First-principles data

Crystal, Space group, System, Theory, Remark, Result
Cr2CoIrC, C2/m, -, SevenNet-l3i5 (machine-learned potential), -, shear sound speed (polycrystalline) 2.810 km/s; Debye temperature from elastic constants 421.9 K
ordered HfS1.5Se0.5, P3m1, "vanadium-for-Hf substitution (site 4 of 4), 1/12 substitution", r2SCAN+D3(BJ), "doubtful: the moment doesn't fit the electron count, so bands are partly filled on this k-mesh", net magnetic moment of the simulation cell (spin only) 1.268 μ_B; largest atomic spin magnetic moment 1.433 μ_B